Computed values

Hf2Ru [P4/mmm]
functional: MS0
density of states within about 0.2 eV of the Fermi level: 0.646 states/eV per atom

Ag3VTe4 [P-43m], +2% biaxial strain in the (110) plane
functional: HISS
volume: 35.3 Å³/atom

V [Im-3m], under uniaxial strain of -0.75% in the [111] direction
functional: BLYP
remark: doubtful: the average over energy may be far from the value at the Fermi level itself, and can even change the other way
density of states within about 0.2 eV of the Fermi level: 1.923 states/eV per atom

Si3GeO8 [Cc]
functional: DFT-PBEsol
volume: 12.0 Å³/atom